Simulation summary

crystal  functional  remark  thermochemical threshold energy at 0 K [eV]
the gas-phase dissociative ionization e⁻ + Ga(NH2) → Ga⁺ + NH2 + 2 e⁻  ωB97M-V//ωB97X-D3(BJ)  not checked against measurements  9.58